the gas-phase dissociative ionization e⁻ + SnMe3(SiCl3) → SnMe3 + SiCl3⁺ + 2 e⁻ by B2GP-PLYP-D3(BJ)//ωB97X-D3(BJ) (remark: not checked against measurements) => 0 K thermochemical threshold energy 10.91 eV
gas-phase ion-pair formation e⁻ + InMe2(PH3) → InMe(PH3)⁺ + CH3⁻ + e⁻ by r²SCAN-D4//ωB97X-D3(BJ) (remark: not checked against measurements) => 0 K thermochemical threshold energy 7.96 eV
electron-induced loss of a singly charged chlorine cation from gas-phase YCl2 leaving neutral YCl and 2 free electrons by ωB97M-V//ωB97X-D3(BJ) (remark: not checked against measurements) => 0 K thermochemical threshold energy 17.85 eV
gas-phase dissociative electron attachment e⁻ + GeCl3(OMe) → GeCl2(OMe) + Cl⁻ by B2GP-PLYP-D3(BJ)//ωB97X-D3(BJ) (remark: not checked against measurements) => 0 K thermochemical threshold energy 0.36 eV